Simulation summary

[SrF(H2O)7]⁺ dissolved in water, distorted square antiprismatic, singlet | B3LYP-D4/C-PCM with no outer waters | bond distance R(Sr–F): 2.393 angstrom | min. Sr–water bond length: 2.615 angstrom | longest Sr–O(H2O) bond: 2.848 angstrom